Computed values

We ran r2SCAN meta-GGA on the (001) surface of Ba3Si2As4 in C2/c (6.5 Å film) and found that its ionization potential is 3.75 eV.
We ran DFT (PBEsol) on the (010) surface of Pb4SnSe2Te3 in Imm2 (6.3 Å film) and found that its ionization potential is 4.23 eV.
We ran WC on the (10-11) surface plane of MgHfO3 (magnesium hafnate) in R-3, rhombohedral (film thickness 17.5 Å) and found that its ionization potential is 6.12 eV.
We ran DFT (PBEsol) on the (001) TiVO4 surface in P2_1/m, monoclinic (film thickness 17.9 Å) and found that its ionization potential is 4.46 eV.
When the (11-20) ordered Hg0.25Zn0.75S surface in P3m1, trigonal (film thickness 9.6 Å) is calculated with EV93, the ionization potential is 5.56 eV.
When the (110) surface of GeTe2 in I-42d (10.3 Å film) is calculated with BEEF-vdW, the ionization potential is 5.25 eV.
We ran HSEsol on the (11-20) surface plane of Cs2PtF6 (caesium hexafluoroplatinate(IV)) in P-3m1, trigonal (film thickness 9.3 Å) and found that its ionization potential is 7.61 eV.
We ran DFT (PBEsol) on the (0001) surface of Ca3InN3 in P63/m (7.5 Å film) and found that its ionization potential is 4.03 eV.
We ran r2SCAN meta-GGA on the (110) surface of Rb2NaRuF6 in Fm-3m (6.0 Å film) and found that its ionization potential is 4.23 eV.
When the (001) GdRuO4 surface in P2_1/c, monoclinic (film thickness 7.2 Å) is calculated with r2SCAN meta-GGA (remark: not the ground state; doubtful: the run may have ended in a false, metastable or unconverged electronic or spin state), the ionization potential is 4.72 eV.
We ran PBEsol+D3(BJ) on the (110) NaAgC2 surface in P4/mmm, tetragonal (film thickness 7.9 Å) and found that its ionization potential is 5.56 eV.
We ran HSE12s on the (100) SrCaSb surface in I4/mmm, tetragonal (film thickness 4.8 Å) and found that its ionization potential is 2.46 eV.
When the (110) surface of cotunnite (PbCl2) in Pnma (3.6 Å film) is calculated with HSE06 hybrid DFT, the ionization potential is 7.21 eV.
When the (100) surface of Cs2PbF2Cl2 in I4/mmm (7.3 Å film) is calculated with HSE06 hybrid DFT, the ionization potential is 5.82 eV.
When the (100) Pb4SnSSe4 surface in I4/m, tetragonal (film thickness 4.8 Å) is calculated with EV93, the ionization potential is 3.94 eV.
We ran rSCAN on the (101) Cs2TeCl4Br2 surface in I4/mmm, tetragonal (film thickness 12.2 Å) and found that its ionization potential is 6.17 eV.
When the (100) surface of FeAsO4 in Pmn21 (5.8 Å film) is calculated with r2SCAN meta-GGA (remark: not the ground state), the ionization potential is 7.52 eV.
When the (100) Ga4AlN3P2 surface in C2, monoclinic (film thickness 7.7 Å) is calculated with HSE06 hybrid DFT (remark: doubtful: the cells may differ in a second way, such as a distortion that only some of them made, so their differences needn't come from the stated change), the ionization potential is 5.96 eV.
When the (001) CaMgGe surface in Pnma, orthorhombic (film thickness 16.6 Å) is calculated with r2SCAN+rVV10, the ionization potential is 2.62 eV.
When an atomically thin sheet of V2Sn3S10 in C2/m, monoclinic (thickness of 2 layers) is calculated with r2SCAN meta-GGA, the ionization potential is 6.51 eV.
We ran DFT (PBEsol) on the (001) Ba2CaS3 surface in Immm, orthorhombic (film thickness 13.0 Å) and found that its ionization potential is 3.56 eV.
When an atomically thin sheet of ordered Hf0.6Zr0.4S1.6Te0.4 in Cm, monoclinic (layer number N = 1) is calculated with HSE06+D3, the ionization potential is 5.51 eV.
We ran r2SCAN+D3(BJ) on the (010) surface of Cu2V2O7 in Fdd2 (5.1 Å film) (remark: not the ground state) and found that its ionization potential is 7.29 eV.
When the (110) Ca2Ni3O8 surface in C2/m, monoclinic (film thickness 5.0 Å) is calculated with HSE06 hybrid DFT, the ionization potential is 6.33 eV.